Calculated properties

isolated Re⁰–Bi⁰ atom pair, lowest state found, head-on (180° c.m. scattering), c.m. energies by scalar-relativistic PBE0 (remark: not checked against measurements) → distance of closest approach at 300 eV 1.045 Å, distance of closest approach at 1000 eV 0.792 Å, distance of closest approach at 3000 eV 0.596 Å
isolated Zr⁰–Cs⁰ atom pair, lowest state found, head-on (180° c.m. scattering), c.m. energies by scalar-relativistic LDA (remark: not checked against measurements) → distance of closest approach at 1000 eV 0.707 Å, distance of closest approach at 3000 eV 0.505 Å
isolated Ne⁰–P⁰ atom pair, lowest state found, head-on (180° c.m. scattering), c.m. energies by scalar-relativistic LDA (remark: not checked against measurements) → distance of closest approach at 1000 eV 0.3487 Å, distance of closest approach at 3000 eV 0.2142 Å
an isolated pair of neutral Rh and W atoms, lowest electronic state found, head-on collision, by centre-of-mass energy by scalar-relativistic LDA (remark: not checked against measurements; lacks spin-orbit coupling, which matters here) → distance of closest approach at 1 eV 1.632 Å, distance of closest approach at 3 eV 1.594 Å, distance of closest approach at 10 eV 1.503 Å, distance of closest approach at 30 eV 1.360 Å, distance of closest approach at 100 eV 1.153 Å
isolated Sr⁰–In⁰ atom pair, lowest state found, head-on (180° c.m. scattering), c.m. energies by scalar-relativistic PBE0 (remark: not checked against measurements) → distance of closest approach at 1 eV 2.459 Å, distance of closest approach at 3 eV 2.208 Å, distance of closest approach at 10 eV 1.862 Å, distance of closest approach at 30 eV 1.535 Å, distance of closest approach at 100 eV 1.199 Å, distance of closest approach at 300 eV 0.933 Å
isolated Si⁰–Rh⁰ atom pair, lowest state found, head-on (180° c.m. scattering), c.m. energies by scalar-relativistic CCSD(T) (remark: not checked against measurements) → distance of closest approach at 1000 eV 0.528 Å, distance of closest approach at 3000 eV 0.3582 Å
isolated Pd⁰–Ir⁰ atom pair, lowest state found, head-on (180° c.m. scattering), c.m. energies by scalar-relativistic CCSD(T) (remark: not checked against measurements; lacks spin-orbit coupling, which matters here) → distance of closest approach at 1 eV 1.903 Å, distance of closest approach at 3 eV 1.819 Å, distance of closest approach at 10 eV 1.651 Å, distance of closest approach at 30 eV 1.446 Å, distance of closest approach at 100 eV 1.196 Å
isolated I⁰–Tl⁰ atom pair, lowest state found, head-on (180° c.m. scattering), c.m. energies by scalar-relativistic ωB97M-V (remark: not checked against measurements; lacks spin-orbit coupling, which matters here) → distance of closest approach at 1 eV 2.109 Å, distance of closest approach at 3 eV 2.022 Å, distance of closest approach at 10 eV 1.837 Å, distance of closest approach at 30 eV 1.596 Å, distance of closest approach at 100 eV 1.304 Å
an isolated pair of neutral F and Mo atoms, lowest electronic state found, head-on collision, by centre-of-mass energy by scalar-relativistic MP2 (remark: not checked against measurements) → distance of closest approach at 1 eV 1.431 Å, distance of closest approach at 3 eV 1.381 Å, distance of closest approach at 10 eV 1.253 Å, distance of closest approach at 30 eV 1.077 Å, distance of closest approach at 100 eV 0.850 Å, distance of closest approach at 300 eV 0.658 Å
isolated Co⁰–Ta⁰ atom pair, lowest state found, head-on (180° c.m. scattering), c.m. energies by scalar-relativistic PBE0 (remark: not checked against measurements; lacks spin-orbit coupling, which matters here) → distance of closest approach at 1 eV 1.655 Å, distance of closest approach at 3 eV 1.568 Å, distance of closest approach at 10 eV 1.426 Å, distance of closest approach at 30 eV 1.256 Å, distance of closest approach at 100 eV 1.041 Å
an isolated pair of neutral Ga and Pd atoms, lowest electronic state found, head-on collision, by centre-of-mass energy by scalar-relativistic ωB97M-V (remark: not checked against measurements) → distance of closest approach at 1000 eV 0.621 Å, distance of closest approach at 3000 eV 0.4499 Å
an isolated pair of neutral Al and Ag atoms, lowest electronic state found, head-on collision, by centre-of-mass energy by scalar-relativistic ωB97M-V (remark: not checked against measurements) → distance of closest approach at 1 eV 1.826 Å, distance of closest approach at 3 eV 1.709 Å, distance of closest approach at 10 eV 1.499 Å, distance of closest approach at 30 eV 1.263 Å, distance of closest approach at 100 eV 1.003 Å, distance of closest approach at 300 eV 0.765 Å